Calculations on a molybdenum dopant on a titanium site (Mo(Ti)) in Ti2CGe MAX phase in #194 (1/16 substitution) with PBEsol (remark: doubtful: it includes the strain energy of another functional's geometry) yield a substitutional energy of 1.10 eV.
With PBE, we obtain for a cadmium dopant on an aluminum site (Cd(Al)) in zinc blende aluminum arsenide (1/27 substitution) a substitutional energy of 1.60 eV.
Calculations on Sc substituting for Hf in HfZr in P-6m2 (1 in 18) with PBEsol yield a substitutional energy of -0.12 eV.
With PBEsol, we obtain for an indium dopant on a tantalum site (In(Ta)) (site 1 of 2) in TaSiC2 in #156 ((0001) biaxial strain ε∥ = +1.5% (ordered-cell indexing), 1 of 8 sublattice sites) (remark: doubtful: it includes the strain energy of another functional's geometry) a substitutional energy of 2.05 eV.
Calculations on a nitrogen dopant on a sulfur site (N(S)) (site 1 of 3) in tin platinum sulfide Sn2PtS6 in #164 (1/24 substitution) with SevenNet-l3i5+D3(BJ) (machine-learned potential) yield a substitutional energy of 3.09 eV.
With rev-vdW-DF2, we obtain for an antimony dopant on a selenium site (Sb(Se)) (site 1 of 4) in niobium tungsten molybdenum selenide NbWMo2Se8 in #25 (1/16 substitution) a substitutional energy of 1.90 eV.
Calculations on Si substituting for Al (site 1 of 2) in In5Al2P7 in Cm (1 in 6) with PBEsol yield a substitutional energy of 1.72 eV.
Calculations on a gold dopant on a cadmium site (Au(Cd)) in wurtzite cadmium sulphide in #186 (1/18 substitution) with PBEsol (remark: doubtful) yield a substitutional energy of 2.41 eV.
With PBEsol, we obtain for a gallium dopant on an aluminum site (Ga(Al)) (11-fold site) in Pt-Al compound Pt2Al3 in #164 ((0001)-oriented, in-plane biaxial strain of -0.8%, 1 of 27 sites doped) a substitutional energy of 0.61 eV.
With r2SCAN, we obtain for a lanthanum dopant on a barium site (La(Ba)) (5-fold site) in Ba-Al-Pb compound Ba5Al5Pb in #187 (1/15 substitution) a substitutional energy of -0.28 eV.
With MACE-MPA-0+D3(BJ) (machine-learned potential), we obtain for a nitrogen dopant on an oxygen site (N(O)) (next to 3 Sn) in hafnium tin oxide HfSnO4 in #164 (1/16 substitution) a substitutional energy of 4.74 eV.
With r2SCAN, we obtain for a gallium dopant on a cadmium site (Ga(Cd)) in CdZn2Sb2P4 in #111 (1/4 substitution) a substitutional energy of 0.18 eV.
With r2SCAN, we obtain for a lead dopant on a copper site (Pb(Cu)) in copper silver gallium selenide CuAgGa2Se4 in #82 (1/4 substitution) a substitutional energy of 1.53 eV.
With revPBE+D3(BJ), we obtain for Cl substituting for Se in CdZn2S2Se in Imm2 (1 in 5) (remark: doubtful: it includes the strain energy of another functional's geometry) a substitutional energy of 0.77 eV.
With MACE-MPA-0 (machine-learned potential), we obtain for a carbon dopant on a nitrogen site (C(N)) (next to 6 Zr) in zirconium niobium nitride Zr2NbN3 in #164 (1/12 substitution) a substitutional energy of 1.28 eV.
Calculations on a magnesium dopant on an indium site (Mg(In)) in indium gallium aluminum nitride InGaAl2N4 in #156 (1/4 substitution) with PBE yield a substitutional energy of -0.93 eV.
Calculations on Cu substituting for Mg in MgGa2O4 in I41/amd (1 in 4) with PBE yield a substitutional energy of 5.10 eV.
Calculations on a tantalum dopant on a titanium site (Ta(Ti)) in Ti-Nb-Ru compound Ti4NbRu5 in #83 (1/12 substitution) with MACE-MPA-0 (machine-learned potential) yield a substitutional energy of 0.82 eV.
Calculations on a gallium dopant on a silicon site (Ga(Si)) (next to 1 Si) in barium silicide Ba5Si3 in #130 (1/12 substitution) with vdW-DF-C09 (remark: doubtful: it includes the strain energy of another functional's geometry) yield a substitutional energy of 0.30 eV.
Calculations on a nitrogen dopant on a carbon site (N(C)) (site 1 of 2) in TaC (tantalum monocarbide) in #186 (1/16 substitution) with PBEsol (remark: doubtful: it includes the strain energy of another functional's geometry) yield a substitutional energy of -2.01 eV.
Calculations on a phosphorus dopant on a sulfur site (P(S)) in MgCo2S4 (magnesium cobalt sulfide) in #227 (1/16 substitution) with LDA (remark: doubtful: it includes the strain energy of another functional's geometry) yield a substitutional energy of 1.45 eV.
Calculations on a tantalum dopant on a tungsten site (Ta(W)) (site 2 of 2) in WN (tungsten mononitride) in #194 (1/16 substitution) with r²SCAN+SOC (remark: doubtful: it includes the strain energy of another functional's geometry) yield a substitutional energy of -1.97 eV.
With r2SCAN, we obtain for an antimony dopant on a tellurium site (Sb(Te)) in antifluorite potassium telluride (1/8 substitution) (remark: doubtful) a substitutional energy of 2.80 eV.
Calculations on a gold dopant on a nickel site (Au(Ni)) in half-Heusler ZnNiSb (1/8 substitution) with PBEsol yield a substitutional energy of 0.54 eV.
With PBEsol, we obtain for a boron dopant on a silicon site (B(Si)) (site 1 of 5) in Ge7Si5 in #156 (1/15 substitution) (remark: doubtful) a substitutional energy of 0.73 eV.
Calculations on an indium dopant on a silver site (In(Ag)) in Ag-Li-Al-Sn compound AgLi5AlSn in #160 (1/4 substitution) with PBEsol yield a substitutional energy of -0.11 eV.
Calculations on F substituting for O (site 4 of 4) in Y2TaNbO8 in C2 (1 in 16) with SevenNet-l3i5 (machine-learned potential) yield a substitutional energy of 0.51 eV.
Calculations on Ba substituting for K in KLiTa2O6 in R3 (1 in 4) with PBE (remark: doubtful: it includes the strain energy of another functional's geometry) yield a substitutional energy of -1.54 eV.
With BLYP, we obtain for Si substituting for Sb in famatinite Cu3SbS4 in I-42m (1 in 4) (remark: doubtful: it includes the strain energy of another functional's geometry) a substitutional energy of -1.56 eV.
Calculations on a germanium dopant on a carbon site (Ge(C)) (next to 6 Ta) in titanium tantalum aluminum carbide TiTa3Al2C2 in #156 (1/8 substitution) with WC (remark: doubtful: it includes the strain energy of another functional's geometry) yield a substitutional energy of 5.18 eV.
With vdW-DF-C09, we obtain for a gallium dopant on a silicon site (Ga(Si)) (site 1 of 5) in GeSi5C5Sn in #156 (1/20 substitution) (remark: doubtful: it includes the strain energy of another functional's geometry) a substitutional energy of 0.54 eV.
Calculations on a tungsten dopant on a titanium site (W(Ti)) in TiAl (titanium aluminide) in #187 (1/18 substitution) with MACE-MPA-0 (machine-learned potential) yield a substitutional energy of 0.31 eV.